First-principles data

Within SCAN+rVV10, La2Pd4ZnAl3 intermetallic in No. 21 is found to have an average DOS within approximately ±0.4 eV of the Fermi level of 0.648 states/eV per atom. S4Te2Ti2V in No. 12 was studied in r2SCAN+D3(BJ), where its average DOS within approximately ±0.4 eV of the Fermi level equals 0.377 states/eV per atom, its spin polarization near E_F equals 42.13 % and its highest spin magnetic moment among all atomic sites equals 1.703 μ_B. Within r2SCAN+SOC, CaLaSe2 in P4/mmm is found to have an average DOS within approximately ±0.4 eV of the Fermi level of 0.358 states/eV per atom. Within r2SCAN+SOC, neutral Al on the Cu site in IrCuAl2 intermetallic in No. 67 (supercell of 32 atoms) is found to have an average DOS within approximately ±0.4 eV of the Fermi level of 0.224 states/eV per atom. Within mBEEF, Al27Cu2Ni16 intermetallic in No. 160 (far configuration) is found to have an average DOS within approximately ±0.4 eV of the Fermi level of 0.250 states/eV per atom. Within DFT-PBEsol, a neutral Sr vacancy defect in Sr2Pt3PdAl4 intermetallic in No. 115 (supercell of 30 atoms) is found to have an average DOS within approximately ±0.4 eV of the Fermi level of 0.473 states/eV per atom. Within r2SCAN+rVV10, the yttrium nickel gallium germanide Y2Ni4GaGe3 in No. 115 is found to have an average DOS within approximately ±0.4 eV of the Fermi level of 0.566 states/eV per atom. Within WC, a neutral H interstitial in La4Ag2O in I4/mmm (35-atom cell) is found to have an average DOS within approximately ±0.4 eV of the Fermi level of 0.856 states/eV per atom.